DFT results

Calculations on neutral Ni_Ti in MgTiNi₄ (F-43m, #216) (24-atom cell, μi = μi(pure element)) with MACE-MPA-0 (machine-learned potential) yield a ΔEf of 1.7 eV.
With r2SCAN+SOC, we obtain for the (010) surface of HfZr3Nb (P-1) (14.0 Å film) (remark: doubtful: it includes the strain energy of another functional's geometry) a surface formation energy of 1.7 J/m².
With LDA, we obtain for Mg6PtGa2 (P-62m) (remark: doubtful: it includes the strain energy of another functional's geometry) a heat of formation of -0.4 eV/atom.
With r2SCAN, we obtain for AgCu₂PS₄ (Pmn2₁, #31) a calculated largest spacing between adjacent energy levels near the Fermi level of 1.524 eV and a calculated HOMO-LUMO gap of 1.524 eV.
With PBEsol, we obtain for Hf_Zn in stannite-type copper zinc germanium selenide (1 out of 4) a calculated HOMO-LUMO gap of 0.000 eV.
With HSE12s, we obtain for a (100) slab of CaMn₂NP (approximately 7 Å thick, indexed in the ordered unit cell, with Fe on the outermost Mn sites) a magnetic moment of 1.2 Bohr magnetons per atom.
With HSE06, we obtain for ScPd2Zn3 (P6/mmm) a density of electronic states g(E) within roughly 0.4 eV on either side of the Fermi level of 0.458 states/eV per atom, a GH of 43.48 GPa, an E_VRH of 115.9 GPa, a C11 of 162.0 GPa, a C12 of 87.36 GPa and a C13 of 80.24 GPa.
With r2SCAN, we obtain for neutral V_Sn (site 1 of 3) in ordered Sn₀.₇₅Ge₀.₂₅O₂ (Cm, #8) (36-atom host supercell) an average outward breathing displacement of the defect's nearest neighbours of 0.078 Å and a largest displacement of a host atom of 0.205 Å.
With r2SCAN, we obtain for Bi₃CuSiSe₇ (P6₃, #173) a unit-cell edge length a of 10.92 Å, a cell parameter along the c axis of 6.144 Å, a crystallographic density Dx of 6.650 g/cc, an average nearest-neighbour interatomic distance of 2.446 Å and an average bond length from Si to its 4 closest atoms of 2.285 Å.
Calculations on MgPbSe₂(11-20) (R3m, #160) (t_film = 6.0 Å) with PBEsol yield a CBM depth below vacuum of 3.5 eV.
With r2SCAN, we obtain for a neutral Cr vacancy in Ta2CrC3 (P-3m1) (48-atom cell, from the pure elements) a ΔEf of 3.9 eV.
Calculations on Ir_Pt in PtPdF₅ (C2/c, #15) (1 out of 4) with r2SCAN yield a unit-cell edge length a of 7.794 Å, a b-axis lattice constant of 11.32 Å, a cell parameter along the c axis of 5.324 Å, a mean dopant–neighbour distance over the 4 closest atoms of 1.933 Å and a per-atom volume change ΔV/V0 of -1.651 %.
Calculations on ordered Sb₂Se₁.₅Te₁.₅ (Immm, #71) with PET-OMAD-S (machine-learned potential) (remark: without LO-TO splitting) yield a highest-frequency Γ mode without LO–TO splitting of 153 1/cm.
Calculations on La₄Ag₆CuNi (Fmm2, #42) with PBEsol yield a heat of formation of -0.2 eV/atom.
Calculations on ZnCd₅SnO₈ (Immm, #71) with HSEsol yield a calculated bandgap energy of 1.3 eV.
With r2SCAN+rVV10, we obtain for vanadium on the titanium site (site 1 of 3) in ordered Hf₀.₅Ti₁.₅CN (P4mm, #99) (1 out of 12) a substitution energy E_sub of 1.5 eV.
With PBEsol, we obtain for neutral V_O in MnO₂ (manganese dioxide) (Pnnm, #58) (24-atom host supercell) an average outward breathing displacement of the defect's nearest neighbours of 0.085 Å and a largest displacement of a host atom of 0.146 Å.
Calculations on ordered In₀.₆Al₀.₄P₀.₂Sb₀.₈(0 1 0) (Cm, #8) (t_film = 6.6 Å) with LDA yield a calculated bandgap energy of 0.3 eV.
Calculations on Mg₂Y₂Cu(1 0 0) (Ibam, #72) (t_film = 12.7 Å) with HSE06 (remark: doubtful: it includes the strain energy of another functional's geometry) yield a surface formation energy of 1.2 J/m².
Calculations on Cd_Sn in L12 Pt₃Sn (Pm-3m, #221) (1 out of 8) with r2SCAN yield a density of electronic states g(E) within roughly 0.4 eV on either side of the Fermi level of 0.401 states/eV per atom.
With HSE06, we obtain for LaPt₄CuGa₂(11-20) (R-3m, #166) (t_film = 4.2 Å) (remark: doubtful: it includes the strain energy of another functional's geometry) a surface formation energy of 1.3 J/m².
Calculations on BaMoWO₆ (P312, #149) with vdW-DF-C09 yield a magnetic moment of 0.2 Bohr magnetons per atom.
Calculations on Fe_Co (site 2 of 4) in ordered Ta₀.₅Nb₀.₅WCo₄ (P3m1, #156) (1 out of 24) with r2SCAN (remark: doubtful: the cells may be in different spin or electronic states, so their differences needn't come from the stated change) yield a substitution energy E_sub of -3.9 eV.
Calculations on Ir3Cu4Al3 (P-1) with OFR2 yield a density of electronic states g(E) within roughly 0.4 eV on either side of the Fermi level of 0.467 states/eV per atom.